Simulation summary

1. polar orthorhombic (Pca21) ZrO2 with Nb on 6.25% of the cation sites and N on 3.12% of the anion sites, fully relaxed, one Zr30Nb2O62N2 SQS, uniform shift-across (SA) switching path through Pbcm, O passing through the cation planes: r2SCAN+rVV10 (remark: this method missed its lab check; real films switch at far lower fields) intrinsic coercive field from the maximum slope of the switching path, forward 13.5 MV/cm, intrinsic coercive field for backward switching, from the steepest slope of the energy path 13.0 MV/cm
2. polar orthorhombic (Pca21) HfO2 with Sc on 12.5% of the cation sites and compensating vacancies on 3.12% of the O sites, (111) film at 0% biaxial strain, one quasi-random Hf28Sc4O62 cell, uniform polarization reversal through the tetragonal structure: DFT (LDA) (remark: the same calculation in r2SCAN+rVV10 missed its lab check; the tetragonal structure is distorted; real films switch at far lower fields) intrinsic coercive field from the maximum slope of the switching path, forward 15.5 MV/cm, intrinsic coercive field for backward switching, from the steepest slope of the energy path 8.1 MV/cm
3. polar orthorhombic ZrO2 (space group Pca2_1) with 3.12% of the cations replaced by Mg and 3.12% by W, zero external stress, single Zr30MgWO64 SQS cell, concerted ferroelectric switching via tetragonal geometry: r2SCAN+rVV10 (remark: this method missed its lab check; real films switch at far lower fields) intrinsic coercive field from the maximum slope of the switching path, forward 6.8 MV/cm, intrinsic coercive field for backward switching, from the steepest slope of the energy path 10.3 MV/cm
4. Pca2₁ Hf0.5Zr0.5O2 with 12.5% Ti on the cation sites, (001) epitaxial film, biaxial strain of +2%, alloy modelled by one Hf14Zr14Ti4O64 SQS, spatially uniform switching where the spacer layers turn polar and the polar layers turn into spacers: DFT-PBEsol (remark: the same calculation in r2SCAN+rVV10 missed its lab check; real films switch at far lower fields) intrinsic coercive field from the maximum slope of the switching path, forward 34.7 MV/cm, intrinsic coercive field for backward switching, from the steepest slope of the energy path 24.2 MV/cm
5. polar orthorhombic (Pca21) HfO2 with N on 3.12% of the anion sites and compensating vacancies on 1.56% of the O sites, (111) film, biaxial strain of +2%, Hf32O61N2 cell, uniform switching in which the structure passes through the tetragonal phase: r2SCAN+rVV10 (remark: this method missed its lab check; the tetragonal structure is distorted; real films switch at far lower fields) intrinsic coercive field from the maximum slope of the switching path, forward 14.1 MV/cm, intrinsic coercive field for backward switching, from the steepest slope of the energy path 12.1 MV/cm
6. polar Pca2₁ phase of HfO2 with 12.5 cat.% Gd and compensating vacancies on 3.12% of O sites, biaxially strained (0%) (001) film, single Hf28Gd4O62 SQS, coherent polarization reversal through the tetragonal structure: DFT-PBEsol (remark: the same calculation in r2SCAN+rVV10 missed its lab check; real films switch at far lower fields) intrinsic coercive field from the maximum slope of the switching path, forward 9.4 MV/cm, intrinsic coercive field for backward switching, from the steepest slope of the energy path 2.2 MV/cm
7. polar orthorhombic ZrO2 (space group Pca2_1) with 6.25% of the cations replaced by Ge and 6.25% by Sn, stress-free boundary conditions, one quasirandom Zr28Ge2Sn2O64 simulation cell, whole-cell polarization switching that swaps polar and spacer layers: DFT-PBEsol (remark: the same calculation in r2SCAN+rVV10 missed its lab check; real films switch at far lower fields) intrinsic coercive field from the maximum slope of the switching path, forward 4.5 MV/cm, intrinsic coercive field for backward switching, from the steepest slope of the energy path 4.2 MV/cm
8. polar orthorhombic (Pca21) ZrO2 with Ce on 12.5% of the cation sites, (111) film at +2% biaxial strain, one quasi-random Zr28Ce4O64 cell, uniform polarization reversal with oxygen crossing the cation planes, through Pbcm: r2SCAN+rVV10 (remark: this method missed its lab check; real films switch at far lower fields) intrinsic coercive field from the maximum slope of the switching path, forward 13.4 MV/cm, intrinsic coercive field for backward switching, from the steepest slope of the energy path 13.6 MV/cm
9. polar orthorhombic (Pca21) Hf0.5Zr0.5O2 with S on 6.25% of the anion sites, fully relaxed, one Hf16Zr16O60S4 SQS, uniform shift-across (SA) switching path through Pbcm, O passing through the cation planes: r2SCAN+rVV10 (remark: this method missed its lab check; real films switch at far lower fields) intrinsic coercive field from the maximum slope of the switching path, forward 8.5 MV/cm, intrinsic coercive field for backward switching, from the steepest slope of the energy path 8.5 MV/cm
10. polar orthorhombic (Pca21) ZrO2 with Ga on 6.25% of the cation sites and compensating vacancies on 1.56% of the O sites, (111) film at -1% biaxial strain, one quasi-random Zr30Ga2O63 cell, uniform polarization reversal with oxygen crossing the cation planes, through Pbcm: r2SCAN+rVV10 (remark: this method missed its lab check; the polar phase is strongly distorted; real films switch at far lower fields) intrinsic coercive field from the maximum slope of the switching path, forward 14.2 MV/cm, intrinsic coercive field for backward switching, from the steepest slope of the energy path 12.5 MV/cm
11. wurtzite Al0.67Sc0.33N containing 16.7 at.% yttrium relative to total cations, -2% biaxially strained (0001) film, disorder represented by a single Al24Sc16Y8N48 SQS, concerted polarization flip through the flat-layered hexagonal structure: DFT (r2SCAN) (remark: the same calculation in r2SCAN+rVV10 missed its lab check; real films switch at far lower fields) intrinsic coercive field from the maximum slope of the switching path, forward 27.9 MV/cm, intrinsic coercive field for backward switching, from the steepest slope of the energy path 27.6 MV/cm
12. Pca2₁ Hf0.5Zr0.5O2 with 6.25% Ce on the cation sites, (001) epitaxial film, biaxial strain of +3%, alloy modelled by one Hf15Zr15Ce2O64 SQS, spatially uniform switching where the spacer layers turn polar and the polar layers turn into spacers: r2SCAN+rVV10 (remark: this method missed its lab check; the path passes a structure below both polar states; real films switch at far lower fields) intrinsic coercive field from the maximum slope of the switching path, forward 21.3 MV/cm, intrinsic coercive field for backward switching, from the steepest slope of the energy path 31.9 MV/cm
13. polar orthorhombic (Pca21) HfO2 with Li on 6.25% of the cation sites and compensating vacancies on 4.69% of the O sites, stress-free, one quasi-random Hf30Li2O61 cell, uniform polarization reversal with oxygen crossing the cation planes, through Pbcm: r2SCAN+rVV10 (remark: this method missed its lab check; real films switch at far lower fields) intrinsic coercive field from the maximum slope of the switching path, forward 21.9 MV/cm, intrinsic coercive field for backward switching, from the steepest slope of the energy path 17.9 MV/cm
14. polar Pca2₁ phase of ZrO2 with 6.25 cat.% Nd and compensating vacancies on 1.56% of O sites, biaxially strained (-2%) (001) film, single Zr30Nd2O63 SQS, coherent polarization reversal through the tetragonal structure: DFT-PBEsol (remark: the same calculation in r2SCAN+rVV10 missed its lab check; real films switch at far lower fields) intrinsic coercive field from the maximum slope of the switching path, forward 7.5 MV/cm, intrinsic coercive field for backward switching, from the steepest slope of the energy path 3.9 MV/cm
15. wurtzite-structure AlN with 6.25% cation-site occupancy by silicon and 2.08% charge-compensating metal-site vacancies, +3% biaxially strained (0001) film, disorder represented by a single Al44Si3N48 SQS, concerted polarization flip through the flat-layered hexagonal structure: DFT-PBEsol (remark: the same calculation in r2SCAN+rVV10 missed its lab check; real films switch at far lower fields) intrinsic coercive field from the maximum slope of the switching path, forward 19.9 MV/cm, intrinsic coercive field for backward switching, from the steepest slope of the energy path 20.0 MV/cm
16. wurtzite AlN with Li on 4.17% of the cation sites and Ta on 4.17% of the cation sites, stress-free, one quasi-random Al44Li2Ta2N48 cell, uniform polarization reversal through the layered hexagonal structure: DFT (LDA) (remark: the same calculation in r2SCAN+rVV10 missed its lab check; real films switch at far lower fields) intrinsic coercive field from the maximum slope of the switching path, forward 19.3 MV/cm, intrinsic coercive field for backward switching, from the steepest slope of the energy path 18.0 MV/cm
17. Li-Hf co-doped wurtzite GaN with 2.08% Li and 4.17% Hf on the cation sites, zero stress, one Ga45Hf2LiN48 SQS supercell, coherent switching path through the planar layered-hexagonal structure: r2SCAN+rVV10 (remark: this method missed its lab check; real films switch at far lower fields) intrinsic coercive field from the maximum slope of the switching path, forward 34.9 MV/cm, intrinsic coercive field for backward switching, from the steepest slope of the energy path 34.9 MV/cm
18. polar orthorhombic (Pca21) ZrO2 with Eu on 6.25% of the cation sites and compensating vacancies on 1.56% of the O sites, stress-free, one quasi-random Zr30Eu2O63 cell, uniform polarization reversal with the polar and spacer layers swapping roles: DFT (r2SCAN) (remark: the same calculation in r2SCAN+rVV10 missed its lab check; real films switch at far lower fields) intrinsic coercive field from the maximum slope of the switching path, forward 5.0 MV/cm, intrinsic coercive field for backward switching, from the steepest slope of the energy path 5.1 MV/cm
19. Be-Ti co-doped wurtzite AlN with 4.17% Be and 4.17% Ti on the cation sites, zero stress, one Al44Be2Ti2N48 SQS supercell, coherent switching path through the planar layered-hexagonal structure: DFT-PBEsol (remark: the same calculation in r2SCAN+rVV10 missed its lab check; real films switch at far lower fields) intrinsic coercive field from the maximum slope of the switching path, forward 23.6 MV/cm, intrinsic coercive field for backward switching, from the steepest slope of the energy path 23.0 MV/cm
20. polar orthorhombic (Pca21) ZrO2 with Sc on 6.25% of the cation sites and Cl on 3.12% of the anion sites, zero external stress, single Zr30Sc2O62Cl2 SQS cell, concerted ferroelectric switching via tetragonal geometry: DFT (r2SCAN) (remark: the same calculation in r2SCAN+rVV10 missed its lab check; real films switch at far lower fields) intrinsic coercive field from the maximum slope of the switching path, forward 10.3 MV/cm, intrinsic coercive field for backward switching, from the steepest slope of the energy path 8.3 MV/cm
21. polar orthorhombic (Pca21) ZrO2, coherent (nucleation-free) switching via the tetragonal phase, (101) film, -1% biaxial strain: DFT-PBEsol (remark: the same calculation in r2SCAN+rVV10 missed its lab check; real films switch at far lower fields) intrinsic coercive field from the maximum slope of the switching path, forward 10.7 MV/cm, intrinsic coercive field for backward switching, from the steepest slope of the energy path 10.7 MV/cm
22. Y-doped ferroelectric HfO2 (Pca21, 6.25% cation substitution, 1.56% of O sites vacant for charge compensation) with dopants filling adjacent (001) cation planes one after another, uniform P → −P switching, O through the cation planes via Pbcm, unstressed Hf30Y2O63 cell: DFT (LDA) (remark: the same calculation in r2SCAN+rVV10 missed its lab check; real films switch at far lower fields) intrinsic coercive field from the maximum slope of the switching path, forward 17.5 MV/cm, intrinsic coercive field for backward switching, from the steepest slope of the energy path 17.5 MV/cm
23. polar Pca2₁ phase of ZrO2 with 6.25 cat.% Sr and compensating vacancies on 3.12% of O sites, (111) layer under equibiaxial strain of 0%, one Zr30Sr2O62 special quasi-random cell, domain-wall-free switching through Pbcm with oxygen displaced across the cation layers: DFT-PBEsol (remark: the same calculation in r2SCAN+rVV10 missed its lab check; real films switch at far lower fields) intrinsic coercive field from the maximum slope of the switching path, forward 16.4 MV/cm, intrinsic coercive field for backward switching, from the steepest slope of the energy path 15.3 MV/cm
24. polar Pca2₁ phase of ZrO2 with 3.12 cat.% Be and compensating vacancies on 1.56% of O sites, (001) epitaxial film, biaxial strain of -2%, alloy modelled by one Zr31BeO63 SQS, spatially uniform switching where the spacer layers turn polar and the polar layers turn into spacers: DFT (LDA) (remark: the same calculation in r2SCAN+rVV10 missed its lab check; real films switch at far lower fields) intrinsic coercive field from the maximum slope of the switching path, forward 8.3 MV/cm, intrinsic coercive field for backward switching, from the steepest slope of the energy path 9.8 MV/cm